First-principles data

With r²SCAN, we obtain for Pd<sub>3</sub>PbH (palladium lead hydride) (#221) a ρ<sub>calc</sub> of 12.51 g/cc, a cohesive energy E<sub>c</sub> of 3.73 eV atom⁻¹ and a D(E<sub>F</sub>) of 0.607 per eV per atom.
With r²SCAN, we obtain for ordered Sn<sub>1.5</sub>Si<sub>0.5</sub>O<sub>6</sub>P (#1) a formation energy of -2.19 eV atom⁻¹.
With HSEsol, we obtain for ordered Mg<sub>3</sub>Zn<sub>8</sub>In<sub>0.5</sub>Ga<sub>0.5</sub>Te<sub>12</sub> (#1) (NM calculation) a ρ<sub>calc</sub> of 5.19 g/cc.
With a fit to the RPA's screening (on r²SCAN's bands), we obtain for alpha-Al<sub>4</sub>SiC<sub>4</sub> an inverse screening length μ of 1.34 Å⁻¹.
Calculations on ordered In<sub>0.75</sub>Ga<sub>0.25</sub>Te (#194) with r²SCAN+rVV10 yield an average volume per atom of 34.2 Å3/atom.
Calculations on Ba<sub>2</sub>CdTe<sub>3</sub> (barium cadmium telluride) (#62) with HSE yield a calculated E<sub>gap</sub> of 2.16 eV.
With r²SCAN, we obtain for IrPt<sub>20</sub>Cu<sub>7</sub>Au<sub>4</sub> intermetallic (#123) a formation energy of -0.06 eV atom⁻¹.
Calculations on the (101) ZnCu<sub>2</sub>SiS<sub>4</sub> surface (#12) with r²SCAN+rVV10 (remark: perhaps lowered by a distortion) yield a γ<sub>surf</sub> of 0.28 J m-2.
With r²SCAN, we obtain for a CeGe7O16(101) slab (P1, #1) (remark: perhaps lowered by a distortion) a γ<sub>surf</sub> of 1.06 J m-2.
Calculations on YMnBi<sub>2</sub> intermetallic (#129) with r²SCAN yield a ρ<sub>calc</sub> of 8.84 g/cc, an energy above the convex hull of competing phases of 86 meV per atom, a cohesive energy E<sub>c</sub> of 3.48 eV atom⁻¹ and a D(E<sub>F</sub>) of 0.22 per eV per atom.
With DD-RSH-CAM, we obtain for HgGa<sub>2</sub>S<sub>4</sub> (mercury gallium sulfide) (#82) a bandgap calculated with the DD-RSH-CAM functional of 3.26 eV. When it is measured, the band gap is 2.79 eV (indirect).
With r²SCAN, we obtain for La<sub>16</sub>Au<sub>24</sub>Al<sub>7</sub>I (lanthanum gold aluminum iodide) (#8) a ρ<sub>calc</sub> of 10.30 g/cc, an energy above the convex hull of competing phases of 27 meV per atom, a cohesive energy E<sub>c</sub> of 4.44 eV atom⁻¹ and a D(E<sub>F</sub>) of 0.58 per eV per atom.
With r²SCAN+rVV10, we obtain for SnMgNaKSe<sub>4</sub> (#89) a ρ<sub>calc</sub> of 4.18 g/cc and a cohesive energy E<sub>c</sub> of 3.37 eV atom⁻¹.
With r²SCAN, we obtain for Sc<sub>6</sub>Cu<sub>16</sub>Al<sub>7</sub> intermetallic (#225) a formation energy of -0.40 eV atom⁻¹.
With HSEsol, we obtain for NaLi3Mg2Ge2Se8 (P1) a calculated E<sub>gap</sub> of 2.59 eV.
Calculations on Ac4Sc3O10 (P21/c) with r²SCAN yield an average volume per atom of 14.8 Å3/atom.